First-principles data

* FrEuPS4 [No. 11]: r2SCAN+rVV10 distance to the next valence band of its spin 0.00 eV, distance to the valence top of the other spin 2.36 eV